When an O atom (neighbours Ga at 1.87 Å (which has 4 O), Ga at 1.88 Å (4 O), Zn at 2.00 Å (4 O); 3.69 Å from the defect) at interstitial H (charge -1; as H on metal; nearest metals Zn at 1.7 Å, Ga at 1.9 Å, Ga at 2.8 Å, In at 2.8 Å and Zn at 2.9 Å) in amorphous In-Ga-Zn oxide (In:Ga:Zn = 1:3:6) is calculated with r2SCAN ΔSCF (remark: not checked against measurements; a learned potential made the glass; usually not the lowest form at this charge; without the cell's charged background, about 0.2 eV higher per unit of positive charge), the core-level O 1s binding-energy shift (relative to its element's mean in the defect-free film) is -0.17 eV.
When a complex of a substitutional W impurity at the Hf site and the O vacancy (W_Hf–V_O) in HfZrO4 in Pc (polar orthorhombic phase, Hf and Zr in alternate (001) planes, charge +2, on the O site with 2 Hf at 2.13 to 2.25 Å and 2 Zr at 2.13 to 2.26 Å, atom: O with 1 W at 1.85 Å, 1 Hf at 2.27 Å and 1 Zr at 2.29 Å, 1.9 Å from the defect) is calculated with r2SCAN ΔSCF (remark: such values missed their lab check; the ground state's spin is unsure), the core-level O 1s binding-energy shift (relative to the same site in the perfect crystal) is 1.02 eV, the core-level O 1s binding-energy shift (relative to the mean over O's sites in the perfect crystal) is 0.80 eV, the initial-state part of the O 1s shift (relative to the same site in the perfect crystal) is 1.42 eV and the final-state (screening) part of the O 1s shift (relative to the same site in the perfect crystal) is -0.40 eV.
When a complex of a substitutional Ti impurity at the Ga site and the Ga vacancy (Ti_Ga–V_Ga) in β-Ga2O3 (charge -2, on the Ga site with 4 O at 1.84 to 1.87 Å, atom: O with 2 Ga at 1.83 to 1.93 Å and 1 Ti at 1.99 Å, 1.8 Å from the defect) is calculated with r2SCAN ΔSCF (remark: such values missed their lab check), the core-level O 1s binding-energy shift (relative to the same site in the perfect crystal) is -1.24 eV, the core-level O 1s binding-energy shift (relative to the mean over O's sites in the perfect crystal) is -1.12 eV, the initial-state part of the O 1s shift (relative to the same site in the perfect crystal) is -1.01 eV and the final-state (screening) part of the O 1s shift (relative to the same site in the perfect crystal) is -0.23 eV.
We ran PBEsol ΔSCF on r2SCAN+rVV10 geometries on an O atom (bonded to S; accepting an H bond from O) of intact adsorbed SO2 on a-HfO2 (6.7 OH/nm²) (adsorption density 0.84 nm⁻²) (remark: not checked against measurements; one small patch, and a learned potential made the glass) and found that its core-level O 1s binding-energy shift (relative to O bonded to S in gaseous SO2) is -4.22 eV.
When an O atom (bonded to S, and to Si of the surface; one of 2 alike) of intact adsorbed SO2 on bare NiSi(010), in the setting Pnma, whose b is the shortest axis (coverage 0.89 per nm²) is calculated with RPBE ΔSCF on r2SCAN+rVV10 geometries (remark: not checked against measurements; the thin slab distorts; the surface is metastable, as it has a lower form), the core-level O 1s binding-energy shift (relative to O bonded to S in gaseous SO2, after adding the adsorbate-free surface's work function) is -3.65 eV.
When an O atom (neighbours Zn at 1.97 Å (which has 4 O), Zn at 1.98 Å (4 O), Zn at 2.02 Å (4 O), In at 2.16 Å (6 O)) in amorphous ternary oxide containing indium and zinc in a mole ratio of 1 to 2 (quenched, defect-free, sample ID 3) is calculated with LAK ΔSCF on r2SCAN geometries (remark: not checked against measurements; a learned potential made the glass), the core-level O 1s binding-energy shift (relative to its element's mean in the defect-free film) is -0.10 eV.
When an O atom (neighbours Ga at 1.85 Å (which has 4 O), In at 2.12 Å (5 O), In at 2.14 Å (7 O)) in amorphous ternary oxide containing indium and gallium in a mole ratio of 3 to 1 (quenched, defect-free, sample ID 5) is calculated with HSE06 ΔSCF on r2SCAN geometries (remark: not checked against measurements; a learned potential made the glass), the core-level O 1s binding-energy shift (relative to its element's mean in the defect-free film) is 0.01 eV.
We ran r2SCAN ΔSCF on HSE06 geometries on an O atom (bonded to 1 Si at 1.62 Å and 1 Hf at 2.11 Å with an angle of 100°; 4.8 Å from the defect's centre; 0.8 Å into the amorphous SiO2 from the interface) at an O vacancy with 2 La in place of Hf and Zr beside it (charge -2; 0.8 Å into the orthorhombic Hf0.5Zr0.5O2 from the interface) in a stack of o-Hf0.5Zr0.5O2(100) on a-SiO2 (remark: atoms' shifts narrowly missed their lab check; one small model of the interface; the alloy is an ordered stand-in; includes this model's interface dipole) and found that its core-level O 1s binding-energy shift (relative to the mean line inside the orthorhombic Hf0.5Zr0.5O2 without the defect) is -0.28 eV.
When an O atom (bonded to 1 H at 0.96 Å and 2 Al at 1.76 to 1.98 Å; bonded to the added H; 1.3 Å into the amorphous Al2O3 from the interface) at interstitial H (charge +1; 0.3 Å into the amorphous Al2O3 from the interface) in a stack of Al2O3/As-terminated In0.5Ga0.5As(001) is calculated with r2SCAN ΔSCF on HSE06 geometries (remark: atoms' shifts narrowly missed their lab check; one small model of the interface; the alloy is an ordered stand-in; includes a wider rearrangement of the stack), the core-level O 1s binding-energy shift (relative to the same atom without the defect) is 1.81 eV.
When a complex of a substitutional C impurity at the Al site and a substitutional Y impurity at the Al site (C_Al–Y_Al) in alpha-Al2O3 (charge -1, atom: O with 1 C at 1.47 Å, 2 Al at 1.91 to 2.10 Å and 1 Y at 2.24 Å, 1.5 Å from the defect) is calculated with r2SCAN ΔSCF (remark: such values missed their lab check), the core-level O 1s binding-energy shift (relative to the perfect crystal) is 0.55 eV, the initial-state part of the O 1s shift (relative to the perfect crystal) is 0.87 eV and the final-state (screening) part of the O 1s shift (relative to the perfect crystal) is -0.32 eV.
We ran r2SCAN ΔSCF on HSE06 geometries on an O atom (bonded to 2 Si at 1.61 to 1.63 Å with an angle of 159°; 2.3 Å from the defect's centre; 0.1 Å into the Si0.75Ge0.25 from the Si0.75Ge0.25/SiO2 interface at the channel's lower face) at a Si dangling bond (backed by two Ge and one O) with added S (charge 0; spin moment 1 μB; 0.8 Å into the amorphous SiO2 from the Si0.75Ge0.25/SiO2 interface at the channel's lower face) in a stack of HfO2/SiO2 on Si0.75Ge0.25(001) strained to Si (remark: atoms' shifts narrowly missed their lab check; one small model of the interface; the alloy is an ordered stand-in; the mean of any spin-split line; includes this model's interface dipole) and found that its core-level O 1s binding-energy shift (relative to the mean line inside the amorphous SiO2 on the channel's upper face without the defect) is -1.79 eV.
When an O atom (bonded to 2 Si at 1.65 Å with an angle of 123°; 2.9 Å from the defect's centre; 3.3 Å into the amorphous SiO2 from the electrode's outer plane) at C on O's site (1.4 Å outside the electrode's outer plane) in a stack of amorphous SiO2 layer between (110)-oriented molybdenum electrodes with an additional 1.8 oxygen atoms per square nanometre is calculated with r2SCAN ΔSCF (remark: atoms' shifts narrowly missed their lab check; one small model of the interface; the stack has a lower, rebuilt form; the shift's zero is unsure by a few tenths of an eV), the core-level O 1s binding-energy shift (relative to the mean line 3 to 5.5 Å from the metal in the amorphous SiO2 without the defect) is -0.77 eV.
We ran r2SCAN ΔSCF on an O atom (neighbours Ga at 1.91 Å (which has 3 O), In at 2.09 Å (6 O), In at 2.10 Å (6 O); 3.18 Å from the defect) at an O vacancy (charge 0; the missing O was bonded to 1 In and 2 Ga; nearest metals Ga at 1.5 Å, Ga at 1.8 Å, In at 2.9 Å, In at 2.9 Å and Zn at 3.2 Å) in amorphous phase of In-Ga-Zn-O with 1:2:1 cation stoichiometry (remark: not checked against measurements; a learned potential made the glass) and found that its core-level O 1s binding-energy shift (relative to its element's mean in the defect-free film) is -0.34 eV.
We ran RPBE ΔSCF on r2SCAN+rVV10 geometries on an O atom (in O2; bonded to O, and to 2 Pd of the surface) of reacted O3 (split into O2 (on Pd) and O (on Pd)) on clean Pd(111) surface (adsorption density 0.95 nm⁻²) (remark: not checked against measurements; other products may be lower) and found that its core-level O 1s binding-energy shift (relative to O bonded to 2 O in gaseous O3, after adding the adsorbate-free surface's work function) is -10.77 eV.
We ran HSE06 ΔSCF on an O atom (bonded to 2 Al at 1.69 to 1.82 Å and 1 Ga at 1.84 Å; 3.2 Å from the defect's centre; 0.1 Å into the amorphous Al2O3 from the interface) at an O vacancy with added F (charge +1; 0.7 Å into the amorphous Al2O3 from the interface) in a stack of amorphous Al2O3/amorphous InGaZnO4 heterostructure (remark: atoms' shifts narrowly missed their lab check; one small model of the interface; includes a wider rearrangement of the stack) and found that its core-level O 1s binding-energy shift (relative to the same atom without the defect) is 0.81 eV.
When an O atom (bonded to 2 Si at 1.61 to 1.65 Å with an angle of 148°; 2.2 Å from the defect's centre; 1.1 Å into the amorphous SiO2 from the Si/SiO2 interface at the channel's upper face) at an O vacancy (charge 0; 0.1 Å into the amorphous SiO2 from the Si/SiO2 interface at the channel's upper face) in a stack of Hf0.5Zr0.5O2/SiO2 on Si(001) is calculated with PBEsol ΔSCF on HSE06 geometries (remark: atoms' shifts narrowly missed their lab check; one small model of the interface), the core-level O 1s binding-energy shift (relative to the mean line inside the amorphous SiO2 on the channel's upper face without the defect) is -0.61 eV, the initial-state part of the O 1s shift (relative to the mean line inside the amorphous SiO2 on the channel's upper face without the defect) is 0.04 eV and the final-state (screening) part of the O 1s shift (relative to the mean line inside the amorphous SiO2 on the channel's upper face without the defect) is -0.65 eV.
We ran r2SCAN ΔSCF on HSE06 geometries on an O atom (bonded to 3 Zr at 2.03 to 2.35 Å; 3.6 Å from the defect's centre; 1.7 Å into the amorphous ZrO2 from the interface) at interstitial H (charge -1; 4.0 Å into the amorphous ZrO2 from the interface) in a stack of amorphous ZrO2 on amorphous Al2O3 (remark: atoms' shifts narrowly missed their lab check; one small model of the interface; includes a wider rearrangement of the stack) and found that its core-level O 1s binding-energy shift (relative to the same atom without the defect) is -0.13 eV.
When an O atom (neighbours Ga at 1.88 Å (which has 4 O), Ga at 1.91 Å (4 O), In at 2.18 Å (5 O), In at 2.26 Å (5 O)) in amorphous ternary oxide containing indium and gallium in a mole ratio of 1 to 1 (quenched, defect-free, sample ID 8) is calculated with LAK ΔSCF on r2SCAN geometries (remark: not checked against measurements; a learned potential made the glass), the core-level O 1s binding-energy shift (relative to its element's mean in the defect-free film) is 0.94 eV.
We ran PBEsol ΔSCF on HSE06 geometries on an O atom (bonded to 2 Si at 1.61 to 1.62 Å with an angle of 155°; 4.1 Å from the defect's centre; 0.3 Å into the amorphous SiO2 from the interface) at a Si vacancy with added 3 H (charge 0; spin moment 1 μB; 3.3 Å into the Si from the interface) in a stack of structural model 3 of SiO2 on (001)-oriented Si (remark: atoms' shifts narrowly missed their lab check; one small model of the interface; the mean of any spin-split line) and found that its core-level O 1s binding-energy shift (relative to the mean line inside the amorphous SiO2 without the defect) is -0.96 eV.
When an O atom (of a hydroxyl; neighbours Ga at 1.89 Å (which has 4 O), Ga at 1.92 Å (4 O); H at 0.972 Å; 0.97 Å from the defect) at interstitial H (charge +1; as a hydroxyl; nearest metals Ga at 2.4 Å, Ga at 2.5 Å, Ga at 2.9 Å, Ga at 3.1 Å and Zn at 3.3 Å) in amorphous ternary oxide containing gallium and zinc in a mole ratio of 5 to 1 is calculated with LAK ΔSCF on r2SCAN geometries (remark: a learned potential made the glass; without the cell's charged background, about 0.2 eV higher per unit of positive charge), the core-level O 1s binding-energy shift (relative to its element's mean in the defect-free film) is 2.21 eV.
When an O atom (of a hydroxyl; neighbours Ga at 1.91 Å (which has 5 O), Ga at 1.95 Å (5 O); H at 0.980 Å; 0.98 Å from the defect) at interstitial H (charge -1; as a hydroxyl; nearest metals Ga at 2.4 Å, Ga at 2.6 Å, Zn at 2.7 Å, Ga at 2.8 Å and In at 3.0 Å) in amorphous In-Ga-Zn oxide (In:Ga:Zn = 1:4:1) is calculated with HSE06 ΔSCF on r2SCAN geometries (remark: a learned potential made the glass; it may ionize in a larger cell; metals trap two of the electrons, and in HSE06 such forms are almost never as stable as charge +1; without the cell's charged background, about 0.2 eV higher per unit of positive charge), the core-level O 1s binding-energy shift (relative to its element's mean in the defect-free film) is 1.71 eV.
When an O atom (neighbours Ga at 1.90 Å (which has 4 O), Zn at 1.95 Å (5 O), Zn at 1.96 Å (4 O); 2.51 Å from the defect) at interstitial H (charge -1; as H on metal; nearest metals Zn at 1.6 Å, Ga at 1.8 Å, Zn at 2.4 Å, Ga at 3.0 Å and Zn at 3.1 Å) in amorphous ternary oxide containing gallium and zinc in a mole ratio of 1 to 1 is calculated with r2SCAN ΔSCF (remark: not checked against measurements; a learned potential made the glass; usually not the lowest form at this charge; without the cell's charged background, about 0.2 eV higher per unit of positive charge), the core-level O 1s binding-energy shift (relative to its element's mean in the defect-free film) is -0.70 eV.
When an O atom (in O3; bonded to 2 O) of reacted O3 (turned into ClO3 (with Cl from the slab, on Si)) on Cl-covered α-cristobalite SiO2(101) (Cl coverage = 4.9 nm⁻²) (adsorption density 0.61 nm⁻²) is calculated with HSE06 ΔSCF on r2SCAN+rVV10 geometries (remark: not checked against measurements; other products may be lower; less sure, as electrons probably drifted into a level that the hole pulls down), the core-level O 1s binding-energy shift (relative to O bonded to 2 O in gaseous O3) is -5.64 eV.
When an O atom (of a hydroxyl; neighbours Ga at 2.02 Å (which has 5 O), In at 2.16 Å (5 O), In at 2.27 Å (6 O); H at 0.996 Å; 1.0 Å from the defect) at an O vacancy holding two H (charge +2; as one H on metal and a hydroxyl; the missing O was bonded to 2 In, 1 Ga and 1 Zn; nearest metals Zn at 1.8 Å, Ga at 1.9 Å, In at 2.8 Å, In at 2.8 Å and In at 3.2 Å) in amorphous phase of In-Ga-Zn-O with 3:2:1 cation stoichiometry is calculated with r2SCAN ΔSCF (remark: a learned potential made the glass; without the cell's charged background, about 0.2 eV higher per unit of positive charge), the core-level O 1s binding-energy shift (relative to its element's mean in the defect-free film) is 1.79 eV.
We ran PBEsol ΔSCF on r2SCAN+rVV10 geometries on an O atom (bonded to C, and to 2 La of the surface) of intact adsorbed acetic acid on hydroxyl-covered hexagonal La2O3(0001) bearing 10.0 OH groups per square nanometer (adsorption density 0.83 nm⁻²) (remark: not checked against measurements; one of several forms of this termination; the surface is metastable, as it has a lower form; at best metastable, as a reacted form is lower; a bond of the surface opens; a little less sure, as it converged slowly) and found that its core-level O 1s binding-energy shift (relative to O bonded to C in gaseous AcOH) is -3.91 eV.
When an O atom (neighbours Ga at 1.81 Å (which has 4 O), Zn at 1.99 Å (4 O), In at 2.17 Å (5 O); 2.47 Å from the defect) at an O vacancy (charge +2; the missing O was bonded to 2 In, 1 Ga and 1 Zn; nearest metals Zn at 2.3 Å, In at 2.5 Å, In at 2.7 Å, Ga at 2.9 Å and In at 3.1 Å) in amorphous In-Ga-Zn oxide (In:Ga:Zn = 3:1:1) is calculated with r2SCAN ΔSCF (remark: not checked against measurements; a learned potential made the glass; without the cell's charged background, about 0.2 eV higher per unit of positive charge), the core-level O 1s binding-energy shift (relative to its element's mean in the defect-free film) is 0.33 eV.
When an O atom (bonded to S, and to Ru of the surface) of intact adsorbed SO2 on Ru(0001)-(2×2) with 0.25 ML of O in hcp sites (adsorption density 0.99 nm⁻²) is calculated with RPBE ΔSCF on r2SCAN+rVV10 geometries (remark: not checked against measurements), the core-level O 1s binding-energy shift (relative to O bonded to S in gaseous SO2, after adding the adsorbate-free surface's work function) is -4.37 eV.
We ran r2SCAN ΔSCF on HSE06 geometries on an O atom (bonded to 2 Al at 1.70 to 1.81 Å with an angle of 156°; 4.7 Å from the defect's centre; 3.7 Å into the amorphous Al2O3 from the other interface) at an O vacancy (charge 0; 5.2 Å into the amorphous Al2O3 from the interface) in a stack of amorphous Al2O3/amorphous InGa3Zn2O8 heterostructure (remark: atoms' shifts narrowly missed their lab check; one small model of the interface) and found that its core-level O 1s binding-energy shift (relative to the mean line inside the amorphous Al2O3 without the defect) is -1.47 eV.
We ran PBEsol ΔSCF on HSE06+D3(BJ) geometries on an O atom (bonded to 4 Hf at 2.07 to 2.34 Å; 2.4 Å from the defect's centre; 6.1 Å into the amorphous HfO2 from the other interface) at an O vacancy (charge 0; 6.2 Å into the amorphous HfO2 from the interface) in a stack of a-HfO2-coated WS2 monolayer (remark: atoms' shifts narrowly missed their lab check; one small model of the interface) and found that its core-level O 1s binding-energy shift (relative to the same atom without the defect) is -0.01 eV, its initial-state part of the O 1s shift (relative to the same atom without the defect) is 0.15 eV and its final-state (screening) part of the O 1s shift (relative to the same atom without the defect) is -0.16 eV.
We ran r2SCAN ΔSCF on an O atom (neighbours Zn at 1.93 Å (which has 4 O), In at 2.16 Å (6 O), In at 2.21 Å (5 O), In at 2.23 Å (5 O); 2.73 Å from the defect) at an O vacancy holding one H (charge +1; as H on metal; the missing O was bonded to 2 In and 2 Zn; nearest metals Zn at 1.9 Å, In at 2.1 Å, Zn at 2.6 Å, In at 3.0 Å and In at 3.6 Å) in amorphous ternary oxide containing indium and zinc in a mole ratio of 1 to 1 (remark: not checked against measurements; a learned potential made the glass; without the cell's charged background, about 0.2 eV higher per unit of positive charge) and found that its core-level O 1s binding-energy shift (relative to its element's mean in the defect-free film) is 0.38 eV.
We ran HSE06 ΔSCF on r2SCAN geometries on Ca on La's site next to Si on Al's site in rhombohedral LaAlO3 in R-3c (charge 0, atom: O with 1 Si at 1.80 Å, 1 Al at 1.98 Å, 3 La at 2.52 to 2.84 Å and 1 Ca at 2.72 Å, 1.8 Å from the defect) (remark: such values missed their lab check) and found that its core-level O 1s binding-energy shift (relative to the perfect crystal) is 0.32 eV.
When an O atom (bonded to 3 Hf at 2.07 to 2.24 Å; 0.0 Å from the defect's centre; 1.5 Å into the amorphous HfO2 from the interface) at an O dangling bond (backed by three Hf) (charge -1; 1.5 Å into the amorphous HfO2 from the interface) in a stack of amorphous HfO2 on monolayer MoS2 is calculated with PBEsol ΔSCF on HSE06+D3(BJ) geometries (remark: atoms' shifts narrowly missed their lab check; one small model of the interface), the core-level O 1s binding-energy shift (relative to the mean line inside the amorphous HfO2 without the defect) is -1.16 eV, the initial-state part of the O 1s shift (relative to the mean line inside the amorphous HfO2 without the defect) is -0.95 eV and the final-state (screening) part of the O 1s shift (relative to the mean line inside the amorphous HfO2 without the defect) is -0.21 eV.